Crystal  Case  Functional  Remark  Thermodynamically stable charge state for all Fermi levels in the In0.5Ga0.5As gap [e]
As vacancy with added NH near the interface of Al2O3 on cation-terminated In0.5Ga0.5As(001)  depth 2.0 Å in In0.5Ga0.5As from interface 1, upper cation-terminated In0.5Ga0.5As(001)/Al2O3 interface  r2SCAN meta-GGA  one site in one model; shallow levels aren't counted  1